According to SOGGA, the (11-20) face of ordered InP0.75As0.25 (#156) (8.4 Å slab) (remark: doubtful: it includes the strain energy of another functional's geometry) has a surface energy per unit area of 0.6 J/m2. At the optPBE-vdW level, the (11-20) face of ordered Mg0.5Hg0.5I (#166) (12.3 Å slab) (remark: doubtful: it includes the strain energy of another functional's geometry) shows a surface energy per unit area of 0.2 J/m2.